DFT results

## Sn0.619Ti0.381O2 in P42/mnm, random alloy
r²SCAN results
mixing enthalpy: 24.5 meV atom⁻¹
Ω (regular solution model): 0.311 eV per shared site
crystallographic density D_x: 5.97 g/cm^3
excess volume over the linear Vegard interpolation between end members: 0.4 %

## AgGaₓRh₁₋ₓO₂ (x = 0.233) in R-3m, substitutionally disordered alloy
r²SCAN results
mixing enthalpy: -7.0 meV atom⁻¹
Ω (regular solution model): -0.156 eV per shared site
crystallographic density D_x: 7.76 g/cm^3
excess volume over the linear Vegard interpolation between end members: 0.0 %

## Cr0.25Mo0.75 in Im-3m, random alloy
r²SCAN results
mixing enthalpy: 95.3 meV atom⁻¹
Ω (regular solution model): 0.508 eV per shared site
total spin moment per atom: 0.00 μB per atom
crystallographic density D_x: 9.42 g/cm^3
excess volume over the linear Vegard interpolation between end members: 0.2 %

## (AgₓCu₁₋ₓ)₂ZnSnS₄ (x = 0.9) in I-42m, substitutionally disordered alloy
r²SCAN results
mixing enthalpy: 3.8 meV atom⁻¹
Ω (regular solution model): 0.170 eV per shared site
crystallographic density D_x: 4.77 g/cm^3
excess volume over the linear Vegard interpolation between end members: -0.1 %

## CuₓAg₁₋ₓAlSe₂ (x = 0.125) in I-42d, substitutionally disordered alloy
r²SCAN results
mixing enthalpy: 4.7 meV atom⁻¹
Ω (regular solution model): 0.170 eV per shared site
crystallographic density D_x: 4.92 g/cm^3
excess volume over the linear Vegard interpolation between end members: -0.1 %

## Cu₂Mg₀.₅Mn₀.₅SiSe₄ in Pmn2₁, substitutionally disordered alloy
r²SCAN results
mixing enthalpy: 0.2 meV atom⁻¹
Ω (regular solution model): 0.006 eV per shared site
total spin moment per atom: 0.00 μB per atom
crystallographic density D_x: 4.86 g/cm^3
excess volume over the linear Vegard interpolation between end members: 0.0 %

## CuInₓB₁₋ₓS₂ (x = 0.375) in I-42d, substitutionally disordered alloy
r²SCAN results
mixing enthalpy: 65.0 meV atom⁻¹
Ω (regular solution model): 1.109 eV per shared site
crystallographic density D_x: 4.46 g/cm^3
excess volume over the linear Vegard interpolation between end members: 0.1 %

## SrVₓGe₁₋ₓO₃ (x = 0.5) in Pm-3m, substitutionally disordered alloy
r2SCAN+U results
mixing enthalpy: -12.0 meV atom⁻¹
Ω (regular solution model): -0.241 eV per shared site
total spin moment per atom: 0.10 μB per atom
crystallographic density D_x: 5.82 g/cm^3
excess volume over the linear Vegard interpolation between end members: 0.8 %

## CuₓAg₁₋ₓAlTe₂ (x = 0.375) in I-42d, substitutionally disordered alloy
r2SCAN+rVV10 results
mixing enthalpy: 5.5 meV atom⁻¹
Ω (regular solution model): 0.095 eV per shared site
crystallographic density D_x: 5.35 g/cm^3
excess volume over the linear Vegard interpolation between end members: -0.1 %

## CuGa(Te₁₋ₓSₓ)₂ (x = 0.75) in I-42d, substitutionally disordered alloy
r2SCAN+rVV10 results
mixing enthalpy: 43.2 meV atom⁻¹
Ω (regular solution model): 0.460 eV per shared site
crystallographic density D_x: 5.01 g/cm^3
excess volume over the linear Vegard interpolation between end members: 0.0 %

## Zr₃Si₀.₂₅As₀.₇₅ in P4₂/n, substitutionally disordered alloy
r²SCAN results
mixing enthalpy: -4.2 meV atom⁻¹
Ω (regular solution model): -0.090 eV per shared site
crystallographic density D_x: 6.74 g/cm^3
excess volume over the linear Vegard interpolation between end members: 0.0 %

## ScₓBi₁₋ₓVO₄ (x = 0.625) in I4₁/amd, substitutionally disordered alloy
r²SCAN results
mixing enthalpy: 20.2 meV atom⁻¹
Ω (regular solution model): 0.518 eV per shared site
crystallographic density D_x: 4.83 g/cm^3
excess volume over the linear Vegard interpolation between end members: 0.2 %

## YVₓCo₁₋ₓO₃ (x = 0.75) in Pnma, substitutionally disordered alloy
r2SCAN+U results
mixing enthalpy: -31.8 meV atom⁻¹
Ω (regular solution model): -0.847 eV per shared site
total spin moment per atom: 0.37 μB per atom
crystallographic density D_x: 5.63 g/cm^3
excess volume over the linear Vegard interpolation between end members: 1.6 %

## Co(Sn₁₋ₓZrₓ)₂ (x = 0.75) in I4/mcm, substitutionally disordered alloy
r²SCAN results
mixing enthalpy: -136.8 meV atom⁻¹
Ω (regular solution model): -1.094 eV per shared site
crystallographic density D_x: 7.74 g/cm^3
excess volume over the linear Vegard interpolation between end members: -1.3 %

## YSi₁₋ₓCoₓ (x = 0.25) in Cmcm, substitutionally disordered alloy
r²SCAN results
mixing enthalpy: 18.0 meV atom⁻¹
Ω (regular solution model): 0.192 eV per shared site
crystallographic density D_x: 4.76 g/cm^3
excess volume over the linear Vegard interpolation between end members: 1.1 %

## HfₓPt₁₋ₓSe₂ (x = 0.619) in P-3m1, substitutionally disordered alloy
r2SCAN+rVV10 results
mixing enthalpy: 59.0 meV atom⁻¹
Ω (regular solution model): 0.750 eV per shared site
crystallographic density D_x: 7.85 g/cm^3
excess volume over the linear Vegard interpolation between end members: 2.1 %